Task: estimate the PBE result for In₂GeSiO₇ (space group Cm, monoclinic).
Answer: electron band mass 0.30 m₀